Calculated properties

[MACE-MPA-0+D3(BJ) (machine-learned potential)] trigonal Mo2SSe2Te (space group P3m1), 27% unlike-species pairs, P3m1 ordering: E − E(P3m1 order, 31% unlike pairs) = -1.336 meV/atom
[PBEsol] Si4Ge2CSn (space group P3m1), P3m1 order with 23% unlike pairs: E − E(P3m1 order, 31% unlike pairs) = -190.6 meV/atom